Simulation summary

Within r²SCAN, an O vacancy with added 2 H near the interface of monoclinic HfO2(001) on amorphous SiO2 (0.7 Å into the monoclinic HfO2 from interface 1) (remark: one site in one model; the same calculation in HSE06 missed its lab check) is found to have a +2/0 transition energy with respect to the valence-band top of monoclinic HfO2 of 2.87 eV.